DFT results

tetragonal Zr₃ZnIn₂(110) slab [P4/mmm, tetragonal], 4.4 Å film / DFT-LDA / density of electronic states g(E) within roughly 0.2 eV on either side of the Fermi level 1.814 states/eV per atom